AM05 run on MoV5 in Cmmm finished: density of states within about 0.2 eV of the Fermi level = 1.409 states/eV per atom
HSE run on AuNiTi₂ in #99 finished: elastic constant C13 = 136.4 GPa, elastic constant C33 = 207.6 GPa, elastic constant C44 = 96.50 GPa, Poisson's ratio (Hill average) = 0.317, longitudinal speed of sound in a polycrystal = 5.063 km/s, transverse speed of sound in a polycrystal = 2.620 km/s
r²SCAN run on Ni₂Si in #225 (remark: without LO-TO splitting) finished: top optical phonon = 406 cm-1
HSE run on GaZn₂La₃ in #123, (100) in-plane biaxial strain of -0.75% finished: volume = 26.8 Å³/atom